Simulation summary

* non-crystalline In-Zn oxide of metal composition In:Zn = 1:3, O atom (bonded to 2 In and 2 Zn; 3.70 Å from the defect) at an O vacancy (charge 0; the missing O was bonded to 2 In and 1 Zn; nearest metals In at 2.0 Å, In at 2.1 Å, Zn at 2.6 Å, Zn at 2.8 Å and Zn at 3.4 Å): HSE06 on r²SCAN geometries (remark: such values missed their lab check; a learned potential made the glass; it may ionize in a larger cell) ¹⁷O NMR quadrupolar coupling parameter C_Q 1.58 MHz